## NaSbO3 [#161]
B3LYP results
calculated min. direct gap: 3.330 eV
lab value: NaSbO3 (ilmenite, R-3): band gap 3.6 eV

## RuCo3Si4 [#146], -4.5% uniaxial strain along [1-100]
WC results
remark: doubtful: differences from other cells or methods may come from unequal k-meshes, smearings or other settings
net magnetization: 0.07 μ_B/atom

## ordered Ga0.75Al0.25P [#38], at 4.5 GPa
PBE+D3 results
cell volume per atom: 19.6 Å^3/atom

## GaAlPSb [Pmm2], +2% biaxial strain in the (010) plane
LDA results
E(ε) − E(0): 8.355 meV per atom
average in-plane stress (tensile positive): 2.769 GPa